Calculated properties

Q: What does r²SCAN give for La2Sc (P-62m)?
A: The number of electrons in occupied 5d states per La atom is 2.5, the centre of gravity of the occupied La 5d states with respect to the Fermi energy is -1.07 eV, the number of electrons in occupied 4f states per La atom is 0.1, the centre of gravity of the occupied La 4f states with respect to the Fermi energy is -0.60 eV, the number of electrons in occupied 3d states per Sc atom is 1.6 and the centre of gravity of the occupied Sc 3d states with respect to the Fermi energy is -0.75 eV.

Q: What does r²SCAN give for rhombohedral MoTeO6 (R-3)?
A: The number of electrons in occupied 4d states per Mo atom is 3.3, the band center ε_4d − E_VBM of occupied Mo states is -4.29 eV, the number of electrons in occupied 5s states per Te atom is 0.6, the band center ε_5s − E_VBM of occupied Te states is -9.77 eV, the number of electrons in occupied 5p states per Te atom is 1.1 and the band center ε_5p − E_VBM of occupied Te states is -5.81 eV.

Q: What does r²SCAN give for monoclinic Y3RuSn3 (C2/m)?
A: The number of electrons in occupied 5p states per Sn atom is 2.9 and the centre of gravity of the occupied Sn 5p states with respect to the Fermi energy is -2.60 eV.

Task: estimate the r²SCAN result for CaLaMgTaO6 (Pc).
Answer: number of electrons in occupied 5d states per La atom 1.2, band center ε_5d − E_VBM of occupied La states -2.32 eV, number of electrons in occupied 4f states per La atom 0.2, band center ε_4f − E_VBM of occupied La states -1.29 eV, number of electrons in occupied 5d states per Ta atom 2.3 and band center ε_5d − E_VBM of occupied Ta states -3.18 eV

Q: What does r²SCAN give for trigonal FeCuSb2 (P-3m1)?
A: The number of electrons in occupied 5p states per Sb atom is 3.6 and the centre of gravity of the occupied Sb 5p states with respect to the Fermi energy is -3.55 eV.

Task: estimate the r²SCAN result for Ta4Rh5Ir4 (I4/m).
Answer: number of electrons in occupied 5d states per Ta atom 3.8, centre of gravity of the occupied Ta 5d states with respect to the Fermi energy -3.53 eV, number of electrons in occupied 4d states per Rh atom 8.2, centre of gravity of the occupied Rh 4d states with respect to the Fermi energy -3.29 eV, number of electrons in occupied 5d states per Ir atom 7.9 and centre of gravity of the occupied Ir 5d states with respect to the Fermi energy -3.35 eV

Task: estimate the r²SCAN result for Sr2Zn2O2SeS (P3m1).
Answer: number of electrons in occupied 3d states per Zn atom 10, band center ε_3d − E_VBM of occupied Zn states -5.85 eV, number of electrons in occupied 2p states per O atom 5.4, band center ε_2p − E_VBM of occupied O states -1.69 eV, number of electrons in occupied 4p states per Se atom 5.3 and band center ε_4p − E_VBM of occupied Se states -1.99 eV

Q: What does r²SCAN give for orthorhombic Ba2Eu2ZnPtO8 (Pnma)?
A: The number of electrons in occupied 3d states per Zn atom is 9.9, the band center ε_3d − E_VBM of occupied Zn states is -5.42 eV, the number of electrons in occupied 5d states per Pt atom is 7.6, the band center ε_5d − E_VBM of occupied Pt states is -3.66 eV, the number of electrons in occupied 2p states per O atom is 5.0 and the band center ε_2p − E_VBM of occupied O states is -2.62 eV.